DFT results

compound; space group; system; theory; remark; formation energy relative to that of off-center N on Si's site [eV]
PtSi; Pnma; N at a vacancy of Pt near Pt on Si's site; r2SCAN meta-GGA; "not checked against measurements; the crystal distorts easily, so it may depend on the cell; may not be converged with the cell's size; may depend on the cell's size"; -1.21